Formula, Space group, Case, Method, Result
CuInSe2, No. 31, -2% biaxial strain in the (010) plane, GGA-PBE, longest Se–X distance (X = first-shell neighbor) 2.710 Å; perpendicular strain ε_⊥ along the (010) normal 1.760 %
In6Se7, P21/m, at 2 GPa, GGA-PBEsol, longest Se–X distance (X = first-shell neighbor) 3.043 Å; volumetric change -4.194 %
CdSnHg2Se4, No. 47, -, GGA-PBEsol, longest Se–X distance (X = first-shell neighbor) 2.905 Å
AuAlSe2, No. 31, -1.2% uniaxial strain along [100], PBE+D3(BJ), longest Se–X distance (X = first-shell neighbor) 2.612 Å; mean transverse strain ε_trans 0.602 %
Zn2Hg2S3Se, No. 25, -0.8% uniaxial strain along [100], GGA-PBE, longest Se–X distance (X = first-shell neighbor) 2.671 Å; mean transverse strain ε_trans 0.270 %
SbGaSe2Te, No. 12, +3% biaxial strain in the (100) plane, r2SCAN+D3(BJ), longest Se–X distance (X = first-shell neighbor) 2.848 Å; perpendicular strain ε_⊥ along the (100) normal -3.296 %
Li2H6SeSO10, No. 1, +0.8% biaxial strain in the (010) plane, GGA-PBEsol, longest Se–X distance (X = first-shell neighbor) 1.732 Å; perpendicular strain ε_⊥ along the (010) normal -0.344 %
PdSeS, No. 29, -1% biaxial strain in the (001) plane, rev-vdW-DF2, longest Se–X distance (X = first-shell neighbor) 2.466 Å; perpendicular strain ε_⊥ along the (001) normal 2.636 %
BaAg2TiSe4, No. 23, -2% biaxial strain in the (010) plane, GGA-PBEsol, longest Se–X distance (X = first-shell neighbor) 2.517 Å; perpendicular strain ε_⊥ along the (010) normal 2.633 %
ordered CdS0.8Se0.2, No. 8, +1% biaxial strain in the (010) plane, r²SCAN, longest Se–X distance (X = first-shell neighbor) 2.661 Å; perpendicular strain ε_⊥ along the (010) normal -1.009 %
Ge4SSe2Te, Pm, +0.5% uniaxial strain along [010], rev-vdW-DF2, longest Se–X distance (X = first-shell neighbor) 2.624 Å; mean transverse strain ε_trans -0.198 %
K2Na3Ag3Se4, No. 8, +1% biaxial strain in the (001) plane, GGA-PBE, longest Se–X distance (X = first-shell neighbor) 2.847 Å; perpendicular strain ε_⊥ along the (001) normal -0.750 %
Al2SeS, Pmn21, +1.6% uniaxial strain along [100], GGA-PBE, longest Se–X distance (X = first-shell neighbor) 2.464 Å; mean transverse strain ε_trans -0.335 %
CdZnSSe, Pmm2, at 1.5 GPa, GGA-PBEsol, longest Se–X distance (X = first-shell neighbor) 2.592 Å; volumetric change -2.207 %
MoReS3Se, No. 25, -1.6% biaxial strain in the (010) plane, rev-vdW-DF2, longest Se–X distance (X = first-shell neighbor) 2.547 Å; perpendicular strain ε_⊥ along the (010) normal 1.105 %
ordered Sb2Se0.5Te2.5, No. 1, -1% biaxial strain in the (010) plane, r2SCAN+D3(BJ), longest Se–X distance (X = first-shell neighbor) 2.839 Å; perpendicular strain ε_⊥ along the (010) normal 0.725 %